formula & space group & functional & remark & result \\
\hline
potassium lithium zinc selenide (KLiZnSe2) & I-4m2 & PET-OMAD-S (machine-learned potential) & - & stiffness matrix element C44 8.90 GPa; Poisson's ratio ν_H in the Hill approximation 0.266; polycrystalline P-wave velocity 3.486 km/s; isotropic aggregate V_S 1.969 km/s; Debye temperature Θ_D from the average sound velocity 230.9 K \\
Cu2SnSb & R-3m & DFT-r2SCAN & - & stiffness matrix element C44 15.32 GPa \\
Pb3Sn3S2Se4 & P-3m1 & PET-OMAD-S (machine-learned potential) & - & stiffness matrix element C44 43.54 GPa; Poisson's ratio ν_H in the Hill approximation 0.307; polycrystalline P-wave velocity 3.426 km/s; isotropic aggregate V_S 1.808 km/s; Debye temperature Θ_D from the average sound velocity 202.0 K \\
Cs3NaSe & Pm-3m & DFT-PBEsol & - & stiffness matrix element C44 2.03 GPa; Poisson's ratio ν_H in the Hill approximation 0.281; polycrystalline P-wave velocity 2.258 km/s; isotropic aggregate V_S 1.246 km/s; Debye temperature Θ_D from the average sound velocity 101.7 K \\
Mn-In-Al compound MnInAl & P42/mmc & SevenNet-l3i5 (machine-learned potential) & not the ground state & stiffness matrix element C44 33.41 GPa; Poisson's ratio ν_H in the Hill approximation 0.309; polycrystalline P-wave velocity 4.736 km/s; isotropic aggregate V_S 2.490 km/s; Debye temperature Θ_D from the average sound velocity 312.6 K \\
calcium silver sulfide (CaAg2S2) & P-3m1 & PET-MAD-S 1.6 (machine-learned potential) & - & stiffness matrix element C44 23.12 GPa; Poisson's ratio ν_H in the Hill approximation 0.342; polycrystalline P-wave velocity 4.209 km/s; isotropic aggregate V_S 2.063 km/s; Debye temperature Θ_D from the average sound velocity 250.6 K \\
scandium zinc aluminum germanide (Sc3ZnAl3Ge2) & P-62m & PET-OMAD-S (machine-learned potential) & - & stiffness matrix element C44 59.38 GPa; Poisson's ratio ν_H in the Hill approximation 0.366; polycrystalline P-wave velocity 5.151 km/s; isotropic aggregate V_S 2.366 km/s; Debye temperature Θ_D from the average sound velocity 307.1 K \\
Sc4AsS3 & I4/mmm & PET-OMAD-S (machine-learned potential) & - & stiffness matrix element C44 35.91 GPa; Poisson's ratio ν_H in the Hill approximation 0.264; polycrystalline P-wave velocity 6.622 km/s; isotropic aggregate V_S 3.750 km/s; Debye temperature Θ_D from the average sound velocity 475.8 K \\
Mg-Rh-Pd compound Mg6Rh2Pd & P-3m1 & MACE-MPA-0 (machine-learned potential) & - & stiffness matrix element C44 26.33 GPa; Poisson's ratio ν_H in the Hill approximation 0.309; polycrystalline P-wave velocity 4.858 km/s; isotropic aggregate V_S 2.554 km/s; Debye temperature Θ_D from the average sound velocity 329.5 K \\
Nb3Ti2Mo4 & P-3m1 & DFT-PBEsol & - & stiffness matrix element C44 66.19 GPa; Poisson's ratio ν_H in the Hill approximation 0.390; polycrystalline P-wave velocity 5.505 km/s; isotropic aggregate V_S 2.338 km/s; Debye temperature Θ_D from the average sound velocity 312.1 K \\
Ga2S2Te & I41md & DFT-PBEsol & - & stiffness matrix element C44 21.61 GPa; Poisson's ratio ν_H in the Hill approximation 0.209; polycrystalline P-wave velocity 3.527 km/s; isotropic aggregate V_S 2.138 km/s; Debye temperature Θ_D from the average sound velocity 240.2 K \\
Zr2FeHg & P4/mmm & PET-OMat-S (machine-learned potential) & - & stiffness matrix element C44 14.04 GPa; Poisson's ratio ν_H in the Hill approximation 0.397; polycrystalline P-wave velocity 3.713 km/s; isotropic aggregate V_S 1.534 km/s; Debye temperature Θ_D from the average sound velocity 193.2 K \\